crystal; symmetry; system; method; remark; result
amorphous Al2O3 between TiN(001) electrodes with 5.2 more O per nm²; -; "Al atom (bonded to 3 O at 1.75 to 1.86 Å and 1 N at 1.83 Å; bonded to the added N; 2.9 Å into the amorphous Al2O3 from the electrode's outer plane) at N on O's site (1.9 Å into the amorphous Al2O3 from the electrode's outer plane) in a stack"; PBEsol ΔSCF on r²SCAN geometries; "atoms' shifts narrowly missed their lab check; one small model of the interface; the stack has a lower, rebuilt form; the shift's zero is unsure by a few tenths of an eV; the frozen core made Al's shifts 12% off in test molecules"; "E_B(Al 2p) − ⟨E_B⟩(Al 2p in defect-free amorphous Al2O3, 3–5.5 Å from the metal) -0.76 eV; Al 2p initial-state BE shift relative to the average for atoms between 3 and 5.5 Å from the metal in pristine amorphous Al2O3 -0.44 eV; final-state contribution to the Al 2p core-level shift relative to the average line 3 to 5.5 Å from the metal in defect-free amorphous Al2O3 -0.32 eV"
alpha-Al2O3; R-3c; La on Al's site next to a vacancy of O, charge +2, atom: Al with 5 O at 1.75 to 1.94 Å, 2.2 Å from the defect; HSE06 ΔSCF on r²SCAN geometries; such values missed their lab check, which had only other elements; Al 2p BE shift vs. pristine crystal 0.91 eV
Si3N4/Al0.25Ga0.75N stack with interfaces on the polar Al0.25Ga0.75N faces; -; "Al atom (bonded to 4 N at 1.80 to 1.95 Å; 3.7 Å from the defect's centre; 1.4 Å into the Al0.25Ga0.75N from the interface at the N face (000-1) of Al0.25Ga0.75N) at interstitial H (charge -1; 4.6 Å into the Al0.25Ga0.75N from the interface at the N face (000-1) of Al0.25Ga0.75N) in a stack"; HSE06 ΔSCF; "atoms' shifts narrowly missed their lab check; one small model of the interface; the frozen core made Al's shifts 12% off in test molecules"; Al 2p BE shift vs. the same atom without the defect -0.57 eV
wurtzite AlN; -; (Y_Al–N_i) defect complex, charge -3, atom: Al with 5 N at 1.91 to 2.02 Å, 2.0 Å from the defect; HSE06 ΔSCF on r²SCAN geometries; such values missed their lab check, which had only other elements; Al 2p BE shift vs. pristine crystal -1.75 eV